[r2SCAN+rVV10] wurtzite CdSe [P63mc], Ba on Cd's site: Q_Bader(Ba), q = 0 = 1.44 e